Simulation summary

Crystal & Symmetry & Case & Theory & Volume [Å³ per atom] \\
\hline
NaNb$_{4}$O$_{5}$F & P4/mmm & - & SevenNet-l3i5 (machine-learned potential) & 13.5 \\
InGaAlP$_{3}$ & Cm & - & GFN1-xTB (tight binding) & 23.1 \\
SnSi6C7 & R3m & -1% biaxial strain in the (11-20) plane & DFT-PBE & 11.1 \\
SrBaZr$_{2}$O$_{6}$ & P4/mmm & - & AM05 & 14.4 \\